DFT results

reaction Ir(EtCp)(chd)* → Ir(cyclo[C(CHCH3)CHCHCHCH])(chd)* + H* on Ir(111) precovered with 5.6 NH per nm², 1.61 nm² cell, chd: 1,3-cyclohexadiene | harmonic transition-state theory on RPBE//rev-vdW-DF2 (remark: the layer rearranges into a lower form than its reference; the barrier may be too high, as the path starts above the reactants' lowest state; counts from the reactant's rearranged layer; the top may be too high, as its layer is in a higher form than the reactant's; the search may have missed a lower arrangement of the layer; may be too fast, as any rise to the separated fragments isn't counted; the reactant is unbound in this method, so this means little) | log10 of the forward rate constant in s⁻¹ (200 °C): -3.8 | log10 of the forward rate constant in s⁻¹ (300 °C): -1.0 | log10 of the forward rate constant in s⁻¹ (400 °C): 1.0
the reaction Cu(CH3N(CH3)CH2C(CH3)O)* → Cu* + CH3N(CH3)CH2C(CH3)O* on Al/Cu-terminated η2-CuAl(001) (axes b < c < a) | harmonic transition-state theory on rev-vdW-DF2 (remark: this method missed its lab check on barriers; the saddle has no imaginary mode on a rigid slab) | log10 of the forward rate constant in s⁻¹ (200 °C): 6.2 | log10 of the forward rate constant in s⁻¹ (300 °C): 7.3 | log10 of the forward rate constant in s⁻¹ (400 °C): 8.1 | log10 of the backward rate constant in s⁻¹ (300 °C, per site at unit coverages): 6.7
the reaction CoCp2* → Co(Cp)* + (Cp)* on Co/Si-terminated CoSi(100) precovered with 10.2 H per nm², 1.56 nm² cell | harmonic transition-state theory on optB88-vdW//rev-vdW-DF2 (remark: the same calculation in rev-vdW-DF2 missed its lab check on clean surfaces' barriers; includes a transfer of charge that depends on the cell, and is probably overstated; a lower path may have been missed; DFT didn't follow the whole path; may be too fast, as any rise to the separated fragments isn't counted) | log10 of the forward rate constant in s⁻¹ (200 °C): -1.8 | log10 of the forward rate constant in s⁻¹ (300 °C): 0.7 | log10 of the forward rate constant in s⁻¹ (400 °C): 2.5
the reaction CH3F* → CH3* + F* on Al-terminated Ni2Al3(10-11) | harmonic transition-state theory on RPBE//rev-vdW-DF2 (remark: a structure isn't fully relaxed) | log10 of the forward rate constant in s⁻¹ (200 °C): 10.7 | log10 of the forward rate constant in s⁻¹ (300 °C): 11.2 | log10 of the forward rate constant in s⁻¹ (400 °C): 11.6 | log10 of the backward rate constant in s⁻¹ (300 °C, per site at unit coverages): -14.8 | log10 of the reaction probability per collision from the gas (300 °C): -3.7
the reaction SiH2I2* → SiHI2* + H* on Si-terminated C54-TiSi2(111) precovered with 3.7 N(CH3)2 per nm², 1.36 nm² cell | harmonic transition-state theory on optB88-vdW//rev-vdW-DF2 (remark: the same calculation in rev-vdW-DF2 missed its lab check on clean surfaces' barriers; it may split as it lands) | log10 of the forward rate constant in s⁻¹ (200 °C): 3.4 | log10 of the forward rate constant in s⁻¹ (300 °C): 5.2 | log10 of the forward rate constant in s⁻¹ (400 °C): 6.4
splitting of surface-bound CH3 into surface-bound CH2 and one hydrogen adatom on the molybdenum/silicon-terminated (110) face of tetragonal MoSi2 | harmonic transition-state theory on r2SCAN+rVV10//rev-vdW-DF2 (remark: the same calculation in rev-vdW-DF2 missed its lab check on barriers) | log10 of the forward rate constant in s⁻¹ (200 °C): 8.1 | log10 of the forward rate constant in s⁻¹ (300 °C): 9.0 | log10 of the forward rate constant in s⁻¹ (400 °C): 9.6 | log10 of the backward rate constant in s⁻¹ (300 °C, per site at unit coverages): 6.6
reaction Rh(Me-amd)(CO)2* → Rh(CO)2* + Me-amd* on Rh(111) precovered with 15.9 Zn per nm², 1.57 nm² cell, Me-amd: N,N'-dimethylacetamidinate | harmonic transition-state theory on rev-vdW-DF2 (remark: this method missed its lab check on clean surfaces' barriers; the saddle is mainly another motion than the bond's breaking; may be too fast, as any rise to the separated fragments isn't counted) | log10 of the forward rate constant in s⁻¹ (200 °C): 10.5 | log10 of the forward rate constant in s⁻¹ (300 °C): 10.9 | log10 of the forward rate constant in s⁻¹ (400 °C): 11.1 | log10 of the reaction probability per collision from the gas (300 °C): 0.0
splitting of surface-bound OH into adsorbed hydrogen and oxygen atoms on Co/Si-terminated CoSi2(110) | harmonic transition-state theory on RPBE//rev-vdW-DF2 | log10 of the forward rate constant in s⁻¹ (200 °C): 5.3 | log10 of the forward rate constant in s⁻¹ (300 °C): 6.6 | log10 of the forward rate constant in s⁻¹ (400 °C): 7.5 | log10 of the backward rate constant in s⁻¹ (300 °C, per site at unit coverages): 1.8